Computed values

The neutral V_Sr defect (12-fold site) in Sr3La3Si4 (space group C2, No. 5) (30 atoms per supercell, pure elements as reference) was studied in MACE-MPA-0 (machine-learned potential), where its formation energy equals 1.05 eV.
Within WC, the neutral V_F defect (site 3 of 3) in CsSc2F7 (space group Cmmm, No. 65) (30 atoms per supercell, pure elements as reference) (remark: doubtful: it includes the strain energy of another functional's geometry) is found to have a formation energy of 5.98 eV.
Within LDA, the neutral Ga_i defect in ordered In0.125Ga0.875Se0.625S0.375 (space group P3m1, No. 156) (48 atoms per supercell, pure elements as reference) (remark: doubtful: it includes the strain energy of another functional's geometry) is found to have a formation energy of 1.38 eV.
Within vdW-DF-C09, the neutral V_Ge defect (site 2 of 4) in ordered GeS0.25Se0.75 (space group Pc, No. 7) (32 atoms per supercell, pure elements as reference) (remark: doubtful: it includes the strain energy of another functional's geometry) is found to have a formation energy of 1.62 eV.
Within GGA-PBEsol, a neutral S interstitial in Pb6SSeTe4 (space group P1) (36-atom cell, from the pure elements) is found to have a formation energy of 0.72 eV.
A neutral As vacancy (site 1 of 5) in InAl5As5Sb (space group Cm) (36-atom cell, from the pure elements) was studied in PET-OMat-S (machine-learned potential), where its formation energy equals 3.55 eV.
A neutral Ag vacancy (next to 3 Ag and 5 Au) in Ba2Au5Ag5 (space group Pmmm) (24-atom cell, from the pure elements) was studied in r²SCAN, where its formation energy equals 0.68 eV.
The neutral V_Ir defect in Ir2PdSi2 (space group P4/mbm, No. 127) (40 atoms per supercell, pure elements as reference) was studied in GGA-PBEsol, where its formation energy equals 1.24 eV.